DFT results

- Hhfac adsorbed on Al-terminated θ-CuAl2(001), Hhfac: hexafluoroacetylacetone (enol): optB88-vdW//rev-vdW-DF2 (remark: the same calculation in rev-vdW-DF2 missed its lab check) E_ads (negative if bound) -3.28 eV, formation energy relative to H2O(g), CH4(g), HF(g) and H2(g) 6.26 eV
- H2O2/Rh(111): optB88-vdW//rev-vdW-DF2 (remark: the same calculation in rev-vdW-DF2 missed its lab check; some starts fell apart, so it may be short-lived) E_ads (negative if bound) -0.66 eV, formation energy w.r.t. H2O(g) + H2(g) 2.74 eV
- CH3Cl adsorbed on Si-terminated PtSi(011) (axes b < a < c): r2SCAN+rVV10//rev-vdW-DF2 (remark: the same calculation in rev-vdW-DF2 missed its lab check) E_ads (negative if bound) -0.43 eV, formation energy E_f with respect to gaseous CH4, HCl and H2 0.52 eV
- Ta(NtBu)(NEt2)3 adsorbed on bare monoclinic HfO2(-111), associative (non-dissociative) adsorption at 0.57 nm⁻²: r2SCAN+rVV10 (remark: not checked against measurements) adsorption energy E_ads (negative = exothermic) -2.84 eV
- H2O adsorption on clean P6_3mc ZnO(10-10), associative (non-dissociative) adsorption at 0.75 nm⁻²: rev-vdW-DF2//r2SCAN+rVV10 adsorption energy E_ads (negative = exothermic) -1.14 eV
- CH3CHCH2 surface species on tetragonal MoSi2(110) with Mo and Si in the outermost layer: rev-vdW-DF2 (remark: this method missed its lab check) E_ads (negative if bound) -1.23 eV, formation energy w.r.t. CH4(g) + H2(g) 1.60 eV
- dicobalt hexacarbonyl tert-butylacetylene adsorbed on amorphous SiO2 with 4.1 OH per nm², associative (non-dissociative) adsorption at 0.69 nm⁻²: RPBE-D3//r2SCAN+rVV10 (remark: the same calculation in r2SCAN+rVV10 missed its lab check; one small patch, and a learned potential made the glass; the surface is metastable, as it has a lower form) adsorption energy E_ads (negative = exothermic) -0.82 eV
- SiCl4 on InP(100)(2×2) terminated by P dimers carrying one H per dimer, associative (non-dissociative) adsorption at 0.72 nm⁻²: rev-vdW-DF2//r2SCAN+rVV10 (remark: not checked against measurements; at best metastable, as a reacted form is lower in r2SCAN+rVV10) adsorption energy E_ads (negative = exothermic) -0.42 eV
- cyclo-CH(CH2CH3)CH2CH2CH2CH2/CoSi2(110) (Co/Si termination): r2SCAN+rVV10//rev-vdW-DF2 (remark: the same calculation in rev-vdW-DF2 missed its lab check) E_ads (negative if bound) -0.78 eV, formation energy w.r.t. CH4(g) + H2(g) 4.49 eV
- HNEt2 adsorbed on bare C54-TiSi2(001), associative (non-dissociative) adsorption at 0.64 nm⁻²: rev-vdW-DF2 (remark: not checked against measurements; the thin slab distorts; the surface is metastable, as it has a lower form) adsorption energy E_ads (negative = exothermic) -1.37 eV
- MoH2Cp2 adsorbed on Mo(110): r2SCAN+rVV10//rev-vdW-DF2 (remark: the same calculation in rev-vdW-DF2 missed its lab check; some starts fell apart, so it may be short-lived) E_ads (negative if bound) -3.28 eV, formation energy relative to Mo(s), CH4(g) and H2(g) 9.90 eV
- 2-butyne adsorbed on hydroxylated α-Al2O3(0001), with 15.3 bridging OH per nm², coverage 0.73 per nm², intact: r2SCAN+rVV10 in VASP (remark: not checked against measurements) adsorption energy E_ads (negative = exothermic) -0.56 eV
- EtSH adsorbed on β-Si3N4(0001) with 6.0 F and 6.0 NH per nm², associative (non-dissociative) adsorption at 0.67 nm⁻²: RPA@PBEsol//r2SCAN+rVV10 (remark: not checked against measurements) adsorption energy E_ads (negative = exothermic) -0.33 eV
- HfCl4 on F/H-terminated GaN(10-10) (one F atop every surface Ga, one H atop every surface N), associative (non-dissociative) adsorption at 1.01 nm⁻²: rev-vdW-DF2//r2SCAN+rVV10 (remark: not checked against measurements; at best metastable, as a reacted form is lower in r2SCAN+rVV10) adsorption energy E_ads (negative = exothermic) -1.31 eV
- SiMe3(NHSiMe3) adsorbed on bare Si(100), with buckled dimers (p(2×2)), coverage 0.85 per nm², intact: ωB97M-V//r2SCAN+rVV10 (remark: the same calculation in r2SCAN+rVV10 missed its lab check; at best metastable, as a reacted form is lower in r2SCAN+rVV10) adsorption energy E_ads (negative = exothermic) -1.29 eV
- CF2 on an otherwise clean Ru(0001) surface, associative (non-dissociative) adsorption at 0.99 nm⁻²: vdW-DF2 (remark: the same calculation in r2SCAN+rVV10 missed its lab check) adsorption energy E_ads (negative = exothermic) -2.11 eV
- Hf(NEtMe)4 adsorbed on Si0.5Ge0.5(100)-(2×1), with one H on each dimer atom, associative (non-dissociative) adsorption at 0.41 nm⁻²: HSE06-D3//r2SCAN+rVV10 (remark: not checked against measurements; one random arrangement of the alloy) adsorption energy E_ads (negative = exothermic) -0.92 eV
- acetylacetone (enol) adsorbed on a free monolayer of h-BN, associative (non-dissociative) adsorption at 0.74 nm⁻²: rev-vdW-DF2//r2SCAN+rVV10 (remark: not checked against measurements) adsorption energy E_ads (negative = exothermic) -0.49 eV
- SiH2Cl2 adsorbed on the Si-terminated NiSi2(111) surface: RPBE//rev-vdW-DF2 (remark: the same calculation in rev-vdW-DF2 missed its lab check) E_ads (negative if bound) 0.19 eV, formation energy E_f with respect to gaseous HCl, SiH4 and H2 -1.23 eV
- (CH3)3CNH2 adsorbed on the Si-terminated Mo5Si3(110) surface: rev-vdW-DF2 (remark: this method missed its lab check) E_ads (negative if bound) -1.04 eV, formation energy E_f with respect to gaseous CH4, NH3 and H2 1.56 eV
- atomic Cl adsorbed on fluorinated β-Ga2O3(010), with 2.9 terminal F and 8.7 bridging F per nm², coverage of 0.73 × 10¹⁴ cm⁻²: rev-vdW-DF2//r2SCAN+rVV10 (remark: not checked against measurements; the surface is metastable, as it has a lower form) adsorption energy E_ads (negative = exothermic) -0.93 eV, energy of adsorption from half an isolated Cl2 molecule 0.49 eV
- WOCl4 adsorbed on Ir(111), with a quarter layer of O in fcc hollows (2×2), coverage 0.98 per nm², intact: r2SCAN+rVV10 (remark: not checked against measurements; partly dissociated, with a bond stretched by over 18%; at best metastable, as a reacted form is lower in r2SCAN+rVV10; a bond of the surface opens) adsorption energy E_ads (negative = exothermic) -2.70 eV
- XeF2 on a Ge(100)-(2×1) slab whose dimer atoms each carry one H, associative (non-dissociative) adsorption at 0.78 nm⁻²: HSE06-D3//r2SCAN+rVV10 (remark: not checked against measurements; at best metastable, as a reacted form is lower in r2SCAN+rVV10) adsorption energy E_ads (negative = exothermic) -0.27 eV
- adsorbed WOCl4 on clean NiAl(110), associative (non-dissociative) adsorption at 1.08 nm⁻²: r2SCAN+rVV10 (remark: this method missed its lab check; partly dissociated, with a bond stretched by over 18%) adsorption energy E_ads (negative = exothermic) -2.51 eV